{"compound": "MgAl2TeO6", "space_group": "No. 15", "method": "r2SCAN", "hole mass (at 24° from [101]) [m_e]": 1.5, "hole mass (along b) [m_e]": 5.2, "hole mass (at 10° from [10−1]) [m_e]": 6.9}